The (100) face of NaCl-type SrS was studied in r2SCAN meta-GGA, where its specific surface energy equals 0.46 J/m2.
The (102) face of MnIrSi in Pnma was studied in r2SCAN meta-GGA, where its specific surface energy equals 2.06 J/m2.
α-V₂O₅ was studied in r²SCAN+rVV10, where its self-trapped electron level depth equals 0.50 eV, its self-trapping energy EST for electrons equals 0.14 eV and its small electron polaron binding energy on a metal or metalloid site equals 0.14 eV.
Within r2SCAN meta-GGA, Dy₆C₃S₂ in C2/m is found to have an elongation of the equilibrium morphology of 1, a flatness of the minimum-surface-energy crystal shape of 1.082, an area fraction of the dominant facet family in the Wulff shape of 61 %, a mean surface energy of the equilibrium morphology of 0.97 J/m2, an E_f of a 5 nm nanoparticle of -1.082 eV/atom and an ECS sphericity of 0.83.
Within DFT (PBEsol), ZrGe₂ in Cmcm is found to have an incompressibility of 121 GPa.
Within r²SCAN+rVV10, LiSn₃Te₄ in I4/mmm is found to have a calculated E_gap of 0.00 eV.
Within r²SCAN+U, double perovskite Ba₂NiMoO₆ is found to have an energy to create one oxygen vacancy on a crystal facet of 2.79 eV.
The (001) surface of Pb2HfF8 in C2/m was studied in r2SCAN meta-GGA, where its specific surface energy equals 0.17 J/m2.